compound	symmetry	system	method	remark	magnetic moment [Bohr magnetons per atom]
Fr2MoAgCl6	Fm-3m	on the lattice of Fr2MoAgBr6	WC	-	0.30
HfV2N	P4/nmm	on the lattice of HfTa2N	r²SCAN+D3(BJ)	doubtful	0.25
rhombohedral ZnCrF₆	R3̄	-1.2% axial strain in the [0001] direction	PBEsol	-	0.25
trigonal VSTe	P3m1	cell parameters taken from SnSTe	r²SCAN+D3(BJ)	-	0.39
RhNi2Co3	P4/mmm	-	OFR2	-	1.23
tetragonal Co₂AlSi	P4/mmm	-	PBEsol	-	0.27
tetragonal Sc₄IrAu	P4/mmm	cell parameters taken from Ti₄IrAu	PBEsol	-	0.49
cubic MnRuNiAl	F4̄3m	-	r²SCAN	-	1.02
xenotime-type gadolinium(III) arsenate	-	-	PBEsol+SOC	-	1.16
monoclinic MoTeS₄	P2/m	-	MN15-L	-	0.33
tetragonal ScTi₅W₂Zn₄	I4/mmm	-	r²SCAN	-	0.10
cubic RhNiP	F4̄3m	cell parameters taken from CuNiP	HSE06	-	0.00